Sn3P4 (P-43m) by r²SCAN -> mean electron effective mass 0.33 m_e
CaAl2SnO6 (P-3m1) by r2SCAN+D3(BJ) -> elastic constant C13 168.7 GPa, elastic constant C33 264.1 GPa, elastic constant C44 107.0 GPa, Poisson's ratio (Hill average) 0.334
ordered Ga0.625Al0.375Te0.375Se0.625 (P3m1), at 1 GPa by evGW0@r2SCAN -> theoretical smallest direct gap 1.817 eV
ordered Sr2Zn0.5Cd0.5Si2OS6 (P-4) by MACE-MPA-0 (machine-learned potential) -> bulk modulus 41 GPa